HoPaS4 (P2/m) was studied in r2SCAN+rVV10 shifted to the HSE06 gap, where its long-wavelength limit of the optical refractive index n_∞ equals 2.45, its optical dielectric constant equals 6.01, its refractive index n (λ = 589 nm) equals 2.65, its optical anisotropy Δn in the long-wavelength limit equals 0.292, its 589 nm birefringence equals 0.353 and its direct absorption edge (α = 1 μm⁻¹) equals 2.72 eV.